PBEsol on r²SCAN+rVV10 geometries gives a freestanding ZrO2 membrane with (001) faces and 8 cation layers, derived from the polar oIII polymorph (Pca2_1) (c as the polar axis, each termination takes up 2 H2O per cell of area 27 Å², terminations named for their as-cleaved polarity) (remark: not checked against measurements) a parent-crystal ΔE vs. bulk monoclinic (P21/c) of 52.3 meV per cation.